Simulation summary

Q: What does SevenNet-0 (machine-learned potential) give for PdNiAgSn [I-4m2] (remark: doubtful: it relaxed to a cell whose proportions differ from the given one's by over 8%)?
A: The Hill shear modulus is 12.48 GPa, the modulus of elasticity (Hill average) is 36.19 GPa, the C11 is 131.3 GPa, the C12 is 105.7 GPa, the C13 is 121.5 GPa and the C33 is 137.3 GPa.

Task: estimate the MACE-MPA-0 (machine-learned potential) result for SrMgHfPt<sub>2</sub> [I-4m2].
Answer: Hill shear modulus 25.69 GPa, modulus of elasticity (Hill average) 69.04 GPa, C11 93.82 GPa, C12 51.23 GPa, C13 65.84 GPa and C33 124.5 GPa

Q: What does MACE-MPA-0 (machine-learned potential) give for CaLaPdAg [Amm2]?
A: The Hill shear modulus is 19.08 GPa, the modulus of elasticity (Hill average) is 50.62 GPa, the Poisson's ratio (Voigt–Reuss–Hill average) is 0.327, the longitudinal sound speed in the polycrystalline material is 3.464 km/s, the polycrystalline shear wave velocity is 1.757 km/s and the Debye temperature from elastic wave velocities is 196.8 K.

Q: What does MACE-MPA-0 (machine-learned potential) give for CuNi<sub>2</sub>Co<sub>3</sub> [P4/mmm]?
A: The Hill shear modulus is 97.69 GPa, the modulus of elasticity (Hill average) is 252.9 GPa, the C11 is 363.9 GPa, the C12 is 94.69 GPa, the C13 is 156.6 GPa and the C33 is 300.8 GPa.